Computed values

Si(Sb) in tetragonal Sr4Bi2Sb (I-42d) (1 in 4) was studied in HSE06, where its mean density of states in a window of roughly ±0.4 eV centred on EF equals 0.577 states/eV per atom.
Within PBEsol, neutral V(Pt) (next to 4 Co, 4 Ni and 4 Pt) in tetragonal CoPt2Ni2 (I4mm) (25-atom cell) is found to have a mean density of states in a window of roughly ±0.4 eV centred on EF of 1.388 states/eV per atom, a spin polarisation in the vicinity of the Fermi level of -47.11 %, a total spin moment per cell of 18.52 Bohr magnetons and a maximum atom-resolved spin moment of 1.894 Bohr magnetons.
Within HSE12s, neutral Ru(Mo) in orthorhombic WMo2Ru5 (Fmm2) (32-atom cell) is found to have a mean density of states in a window of roughly ±0.4 eV centred on EF of 0.608 states/eV per atom.
Within r²SCAN, neutral Sr(Zn) (4-fold site) in tetragonal Sr2Zn3Ga4Ge (P-4m2) (30-atom cell) is found to have a mean density of states in a window of roughly ±0.4 eV centred on EF of 0.286 states/eV per atom.
Within r²SCAN, neutral N(i) in trigonal La3RhAl3Ge2 (P31m) (27-atom cell) is found to have a mean density of states in a window of roughly ±0.4 eV centred on EF of 0.406 states/eV per atom.
Ru substituting for Rh (site 1 of 2) in IrRh3 (I4/mmm) (1 in 24) was studied in HSE06, where its mean density of states in a window of roughly ±0.4 eV centred on EF equals 0.856 states/eV per atom.
Neutral V(Ru) in hexagonal TaRu3 (P63/mmc) (24-atom cell) was studied in HISS, where its mean density of states in a window of roughly ±0.4 eV centred on EF equals 0.706 states/eV per atom.
Within optB88-vdW, Ir substituting for Sn in A15 Mo3Sn (Pm-3n) (1 in 8) is found to have a mean density of states in a window of roughly ±0.4 eV centred on EF of 0.641 states/eV per atom.